| Crystal | System | Method | Remark | NQCC C_Q for ¹⁷O [MHz] |
|---|---|---|---|---|
| amorphous InGaZnO4 cooled from the melt at 3 K/ps | O atom (bonded to 3 In and 1 Ga; 2.80 Å from the defect) at an O vacancy holding one H (charge +1; as H on metal; the missing O was bonded to 3 In and 1 Zn; nearest metals Zn at 2.0 Å, In at 2.0 Å, In at 2.7 Å, In at 3.1 Å and Ga at 3.3 Å) | LAK on r2SCAN geometries | such values missed their lab check; a learned potential made the glass | -3.71 |